Computed values

Within r²SCAN+rVV10, HgGa2Se3S (P1) is found to have a mean Bader charge (Hg) of 0.46 e, a mean Bader charge (Ga) of 1.13 e, a mean Bader charge (Se) of -0.64 e and a mean Bader charge (S) of -0.82 e.